Within DFT-PBEsol, the V2Co2Zn (101) surface (P4/mbm) (film 9.9 angstroms in thickness) is found to have an electron work function of 4.10 eV.
Within DFT-HSE06, ordered Sn0.75Si0.25O2 (P3m1) (remark: doubtful: the cell and its end members may not have kept one structure) is found to have a mixing energy relative to SiO2 and SnO2 in the P63/mmc structure of 45.80 meV atom⁻¹.